Calculated properties

According to ωB97X-D3(BJ), gaseous SiClBr3 (name: tribromochlorosilane) has a ZPE of 0.163 eV, a lowest harmonic vibrational frequency of 98 1/cm and a maximum harmonic vibrational wavenumber of 608 1/cm.

At the ωB97X-D3(BJ) level, gaseous ZnEtBr⁻ (doublet, anion of: bromo(ethyl)zinc) shows a ZPE of 1.742 eV.

According to ωB97X-D3(BJ), gaseous PEt (name: ethylphosphorus) has a ZPE of 1.782 eV, a lowest harmonic vibrational frequency of 224 1/cm and a maximum harmonic vibrational wavenumber of 3139 1/cm.

At the ωB97X-D3(BJ) level, gaseous MoCl2(NCMe)2⁻ (quartet, anion of: bis(acetonitrile)dichloromolybdenum) (remark: a ground state's spin is unsure; the ion is at best metastable) shows a ZPE of 2.576 eV.

At the ωB97X-D3(BJ) level, gaseous InH(NEt2)⁻ (singlet, anion of: (diethylamido)hydridoindium) shows a ZPE of 3.859 eV.

According to ωB97X-D3(BJ), gaseous AlH2(NiPr2)⁺ (doublet, cation of: (diisopropylamido)dihydridoaluminium) has a ZPE of 5.679 eV.

At the ωB97X-D3(BJ) level, gaseous Ta(SH)3⁻ (doublet, rearranged, anion of: tris(sulfanyl)tantalum) shows a ZPE of 0.696 eV, a lowest harmonic vibrational frequency of 85 1/cm and a maximum harmonic vibrational wavenumber of 2719 1/cm.

At the ωB97X-D3(BJ) level, gaseous Pt(PF3)4⁺ (doublet, cation of: tetrakis(trifluorophosphine)platinum) shows a ZPE of 1.196 eV.

At the ωB97X-D3(BJ) level, gaseous GaHEt (name: ethylhydridogallium) shows a ZPE of 1.903 eV.

At the ωB97X-D3(BJ) level, gaseous RhMe2⁺ (triplet, cation of: dimethylrhodium) (remark: a ground state's spin is unsure) shows a ZPE of 1.942 eV.

At the ωB97X-D3(BJ) level, gaseous Ge(OH)(hfac)⁻ (doublet, anion of: (hexafluoroacetylacetonato)(hydroxo)germanium) shows a ZPE of 2.145 eV.

At the ωB97X-D3(BJ) level, gaseous Co(O)H⁺ (quartet, rearranged, cation of: hydridooxocobalt) shows a ZPE of 0.325 eV.

According to ωB97X-D3(BJ), gaseous AsH2(OH)⁺ (doublet, cation of: hydroxyarsine) has a ZPE of 0.804 eV, a lowest harmonic vibrational frequency of 420 1/cm and a maximum harmonic vibrational wavenumber of 3767 1/cm.

At the ωB97X-D3(BJ) level, gaseous AlCl2(OH) (name: dichloro(hydroxo)aluminium) shows a ZPE of 0.467 eV, a lowest harmonic vibrational frequency of 152 1/cm and a maximum harmonic vibrational wavenumber of 3958 1/cm.

According to ωB97X-D3(BJ), gaseous AgCl(CO)⁻ (doublet, anion of: carbonylchlorosilver) has a ZPE of 0.176 eV.

At the ωB97X-D3(BJ) level, gaseous ZrCl(OMe)⁻ (doublet, anion of: chloro(methoxo)zirconium) shows a ZPE of 1.137 eV, a lowest harmonic vibrational frequency of 32 1/cm and a maximum harmonic vibrational wavenumber of 3030 1/cm.

At the ωB97X-D3(BJ) level, gaseous TaCl2(OH)⁻ (doublet, anion of: dichloro(hydroxo)tantalum) shows a ZPE of 0.366 eV, a lowest harmonic vibrational frequency of 70 1/cm and a maximum harmonic vibrational wavenumber of 3479 1/cm.

According to ωB97X-D3(BJ), gaseous Ti(OMe)3(SMe)⁻ (doublet, anion of: (methanethiolato)trimethoxotitanium) has a ZPE of 4.400 eV.

At the ωB97X-D3(BJ) level, gaseous Ti(NH2)2 (name: diamidotitanium) shows a ZPE of 1.306 eV, a lowest harmonic vibrational frequency of 132 1/cm and a maximum harmonic vibrational wavenumber of 3639 1/cm.

At the ωB97X-D3(BJ) level, gaseous In(NEtMe)2⁻ (singlet, anion of: bis(ethylmethylamido)indium) shows a ZPE of 5.916 eV.

According to ωB97X-D3(BJ), gaseous WCl5(OEt)⁺ (doublet, cation of: pentachloro(ethoxo)tungsten) (remark: the ion is at best metastable) has a ZPE of 2.135 eV.

At the ωB97X-D3(BJ) level, gaseous RhF2(OH)⁺ (doublet, cation of: difluoro(hydroxo)rhodium) (remark: a ground state's spin is unsure) shows a ZPE of 0.508 eV, a lowest harmonic vibrational frequency of 166 1/cm and a maximum harmonic vibrational wavenumber of 3615 1/cm.

According to ωB97X-D3(BJ), gaseous Ni(PMe3) (name: (trimethylphosphine)nickel) (remark: a ground state's spin is unsure) has a ZPE of 3.136 eV.

According to ωB97X-D3(BJ), gaseous CF3COF (name: trifluoroacetyl fluoride) has a ZPE of 0.725 eV, a lowest harmonic vibrational frequency of 52 1/cm and a maximum harmonic vibrational wavenumber of 1980 1/cm.

At the ωB97X-D3(BJ) level, gaseous AlClBr⁻ (singlet, anion of: bromochloroaluminium) shows a ZPE of 0.048 eV.

At the ωB97X-D3(BJ) level, gaseous TiCpCl2⁻ (triplet, anion of: dichloro(cyclopentadienyl)titanium) shows a ZPE of 2.339 eV.

According to ωB97X-D3(BJ), gaseous SnH2(OMe)⁻ (singlet, anion of: dihydrido(methoxo)tin) has a ZPE of 1.420 eV, a lowest harmonic vibrational frequency of 139 1/cm and a maximum harmonic vibrational wavenumber of 2961 1/cm.

At the ωB97X-D3(BJ) level, gaseous Y(NH2) (name: amidoyttrium) shows a ZPE of 0.626 eV.

According to ωB97X-D3(BJ), gaseous Nb(NMe2)5⁻ (doublet, anion of: pentakis(dimethylamido)niobium) has a ZPE of 11.091 eV.

At the ωB97X-D3(BJ) level, gaseous SiF3(acac)⁺ (doublet, rearranged, cation of: (acetylacetonato)trifluorosilane) shows a ZPE of 3.316 eV.

According to ωB97X-D3(BJ), gaseous Nb(NMe2)4⁻ (singlet, anion of: tetrakis(dimethylamido)niobium) (remark: a ground state's spin is unsure; the ion is at best metastable) has a ZPE of 8.758 eV.

At the ωB97X-D3(BJ) level, gaseous Zr(NHMe)(OMe)3 (name: trimethoxo(methylamido)zirconium) shows a ZPE of 4.837 eV.